Computed values

gas-phase dissociative ionization e⁻ + GaBr3(OMe2) → GaBr3 + Me2O⁺ + 2 e⁻ / ωB97M-V//ωB97X-D3(BJ) (remark: not checked against measurements) / 0 K thermochemical threshold energy 10.72 eV
hydroxylated (101) surface of α-cristobalite SiO2 with 4.9 single silanol groups nm⁻², etch step (*NH)3SiF + HF(g) → (*NH)2SiF2 + *NH2 (HF breaking the Si-N back bond; NH in place of three of the site's O neighbours), 1.63 nm^2 surface supercell / transition-state theory on RPBE//r2SCAN+rVV10 (remark: r2SCAN+rVV10 missed its lab check on barriers) / log10 of the reaction rate per free site (s⁻¹) from the gas at 1 Torr and 25 °C -10.4 / log10 of the reaction rate per free site (s⁻¹) from the gas at 1 Torr and 250 °C -5.1 / log10 of the reaction rate per free site (s⁻¹) from the gas at 1 Torr and 600 °C -2.2 / lg(k/s⁻¹) at 25 °C, reactant already adsorbed -6.0 / lg(k/s⁻¹) at 250 °C, reactant already adsorbed 1.7 / lg(k/s⁻¹) at 600 °C, reactant already adsorbed 5.7
R-stacked MoSe2(top)/WSe2(bottom) bilayer in the AbA CaC registry, sites lettered from the bottom, anions in capitals, strained to a common lattice, in an applied vertical field D/ε0, positive upward, atoms held fixed, steps are vacuum above minus below, without the applied field's own drop / DFT (LDA) (remark: not checked against measurements) / electrostatic potential step at D/ε0 = -2 V/nm -2226.4 mV / electrostatic potential step at D/ε0 = -1 V/nm -1101.8 mV / electrostatic potential step at D/ε0 = -0.4 V/nm -426.9 mV / electrostatic potential step at D/ε0 = 0 V/nm 22.7 mV / electrostatic potential step at D/ε0 = 0.4 V/nm 472.4 mV / electrostatic potential step at D/ε0 = 1 V/nm 1147.0 mV
the aqueous equilibrium [La(H2O)9]³⁺ + NH3 ⇌ [La(NH3)(H2O)7]³⁺ + 2 H2O / PBE0-D3(BJ)/SMD//B3LYP-D4 with 12 explicit outer waters (remark: the same calculation in ωB97M-V/SMD missed its lab check; the method's mean absolute error on like measurements is 2.2 log units) / base-10 logarithm of the binding constant K at 25 °C 2.0
palladium silicide (Pd2Si) (space group P-62m), (10-11)-oriented surface, outer planes as cut: Pd/Pd/Pd/Pd at depths of 0.0/0.5/0.8/1.1 Å / r2SCAN+rVV10//rev-vdW-DF2 (remark: not checked against measurements) / WF 4.49 eV; vs lab value: Pd2Si (P-62m): work function 5.1 eV
graphite(0001), one impact of a neutral 5 eV Ar atom, incident at 45° from the normal, on a line that passes 1.26 Å from C at the top and 0.43 Å from C at the top, slab at 0 K, depths below the host's highest atom, negative above it / r2SCAN molecular dynamics (remark: one trajectory, not a mean) / distance of the incident particle from the nearest target atom 98.8 fs into the simulation 3.06 Å / distance of the incident particle from the nearest target atom 117 fs into the simulation 3.30 Å / distance of the incident particle from the nearest target atom 135.2 fs into the simulation 3.54 Å / distance of the incident particle from the nearest target atom 153.3 fs into the simulation 3.68 Å
BH3 adsorbed on the clean α-Al2O3(0001) surface, molecular adsorption, coverage 0.73 nm⁻² / RPBE-D3//r2SCAN+rVV10 (remark: not checked against measurements; counts from the monomer, though the vapour can be largely dimers) / adsorbate binding energy Eb (more negative = stronger binding) -1.80 eV
isolated slab with 8 metal-atom layers built from bulk ferroelectric Pca21 Hf0.5Zr0.5O2 in the (101) orientation, [001] polar axis, Hf and Zr on alternating atomic planes, adsorption of 2 H2O per face plus transfer of 1 H⁺ from the positive to the negative face in each 37 Å² cell / r2SCAN+rVV10 (remark: not checked against measurements) / cation interlayer distance d_1,2, counted from the positive polar face 1.716 Å / cation interlayer distance d_2,3, counted from the positive polar face 1.878 Å / cation interlayer distance d_3,4, counted from the positive polar face 1.788 Å / cation interlayer distance d_4,5, counted from the positive polar face 1.830 Å / cation interlayer distance d_5,6, counted from the positive polar face 1.807 Å / cation interlayer distance d_6,7, counted from the positive polar face 1.829 Å